DFT results

intermetallic Y3Au2Pd3 in #189 by PET-OMat-S (machine-learned potential) => lowest optical phonon frequency at Γ (imaginary shown as negative) 49.35 cm-1
CdTeSe2 in C2/m by optB88-vdW => lowest optical phonon frequency at Γ (imaginary shown as negative) -34.80 cm-1
BaNi2Si (barium nickel silicide) in #194 by PBEsol => lowest optical phonon frequency at Γ (imaginary shown as negative) 35.88 cm-1
CsH (cesium hydride) in #221, +2% (111) biaxial strain by PBEsol => lowest optical phonon frequency at Γ (imaginary shown as negative) 308.5 cm-1, average electronic part of the relative permittivity 3.879, long-wavelength index of refraction (isotropic average) 1.970, birefringence Δn (ne − no) -0.004; vs observed: unstrained CsH (Fm-3m): refractive index 1.28 (at 589 nm)